Simulation summary

## tetragonal potassium superoxide (I4/mmm, tetragonal)
optB88-vdW results
spin moment of O: 0.33 μB

## tetragonal CsO2 (I4/mmm)
revPBE results
spin moment of O: 0.32 μB